{"formula": "(001) tetragonal Cs2Ni4As3P surface", "sg": "P4mm", "case": "alternate slab termination, spin-restricted", "xc": "DFT (PBE)", "surface energy [J/m²]": 0.47}
{"formula": "(001) tetragonal RbBaNi4As4 surface", "sg": "P4/mmm", "case": "spin polarisation off", "xc": "DFT (PBE)", "surface energy [J/m²]": 0.30}
{"formula": "(20-3) monoclinic Nd4N2Se3 surface", "sg": "C2/m", "xc": "DFT (r2SCAN)", "surface energy [J/m²]": 0.75}
{"formula": "(100) cubic WAl12 surface", "sg": "Im-3", "xc": "DFT (r2SCAN)", "surface energy [J/m²]": 1.27}